Computed values

- Si-substituted Ru(10-11) (one host atom replaced in the top layer): RPBE on rescaled rev-vdW-DF2 geometries (remark: the same calculation in rev-vdW-DF2 missed its lab check on pure metals) substitution energy of Si for Ru relative to bulk Si and bulk Ru -1.71 eV, energy change on moving the impurity to this site from an equivalent site 4.4 Å below the surface -1.30 eV